Computed values

Task: estimate the DFT-HSE06 result for N on Si's site with added H near the interface of SiO2 on Si0.75Ge0.25(001) strained to Si (2.4 Å deep in Si0.75Ge0.25, measured from interface 1) (remark: one site in one model).
Answer: total spin magnetic moment (q = -1) 1 μ_B and largest Hirshfeld atomic magnetic moment, on Si, in charge state -1 0.28 μ_B

Q: What does DFT-HSE06 give for N on C's site with added H near the interface of nitrided SiO2 on the polar faces of 4H-SiC (nitrided SiO2/4H-SiC interface 1 (Si face, (0001)), 3.8 Å into the 4H-SiC) (remark: one site in one model; its depth differs with its charge)?
A: The total spin magnetic moment (q = +1) is 1 μ_B and the largest Hirshfeld atomic magnetic moment, on Si, in charge state +1 is 0.39 μ_B.

Q: What does DFT-HSE06 give for the O interstitial at the SiO2/Si0.5Ge0.5(001) interface (Si0.5Ge0.5 strained to Si) (in a-SiO2, 3.7 Å from interface 2, nearest neighbours 1 O + 1 Si (q = 0) and 2 Si (q = -2)) (remark: one site in one model; its depth differs with its charge)?
A: The total spin magnetic moment (q = -1) is 1 μ_B, the shortest bond length of the O atom, to Si, charge state -1 is 1.677 angstrom, the IAO partial charge on O (charge state -1) is -0.56 e and the largest Hirshfeld atomic magnetic moment, on O, in charge state -1 is 0.82 μ_B.

Task: estimate the DFT-HSE06 result for missing O atom with Cl added, near the boundary of amorphous Al2O3 on amorphous SiO2 (a-Al2O3 side of interface 1, d = 0.6 Å) (remark: one site in one model; its depth differs with its charge).
Answer: total spin magnetic moment (q = 0) 1 μ_B, shortest bond length of the Cl atom, to Si, charge state 0 2.312 angstrom, IAO partial charge on Cl (charge state 0) -0.26 e and largest Hirshfeld atomic magnetic moment, on Si, in charge state 0 0.30 μ_B

Task: estimate the DFT-HSE06 result for a Si vacancy with added 3 H near the interface of amorphous SiO2 on amorphous InGaZnO4 (1.8 Å into the amorphous SiO2 from interface 1) (remark: one site in one model).
Answer: total spin magnetic moment (q = +3) 2 μ_B and largest Hirshfeld atomic magnetic moment, on O, in charge state +3 0.99 μ_B

Q: What does DFT-HSE06 give for near-interface V_N, SiO2 on the polar faces of Al0.25Ga0.75N (0.7 Å into the Al0.25Ga0.75N from interface 2, the N face, (000-1), of Al0.25Ga0.75N against SiO2, at a site bonded to 1 Al + 2 Ga + 1 Si) (remark: one site in one model; the defect moves or rebonds away from this site)?
A: The total spin magnetic moment (q = +3) is 0.00 μ_B and the min. Si-Ga distance across vacancy (charge state +3) is 3.03 angstrom.

Task: estimate the DFT-HSE06 result for a near-interface Ga vacancy, Al2O3 on As-terminated (001) In0.5Ga0.5As (at 8.3 Å into In0.5Ga0.5As off interface 1, the As-terminated In0.5Ga0.5As (001) upper face bordering Al2O3, with bonds to 4 As) (remark: one site in one model).
Answer: total spin magnetic moment (q = -2) 1 μ_B, closest As–As distance across the vacancy at charge -2 3.44 angstrom and largest Hirshfeld atomic magnetic moment, on As, in charge state -2 0.52 μ_B

Task: estimate the DFT-HSE06 result for H interstitial near the GeO2–Ge(110) interface (5.6 Å from interface 2 in a-GeO2, bonded to 1 O for q = +1 and to 1 O for q = -1) (remark: one site in one model; its rebonding leaves an atom further out short of a bond; the H stays a proton, with its electrons on the stack's own atoms).
Answer: total spin magnetic moment (q = -1) 0.00 μ_B, shortest bond length of the H atom, to O, charge state -1 0.969 angstrom and IAO partial charge on H (charge state -1) 0.39 e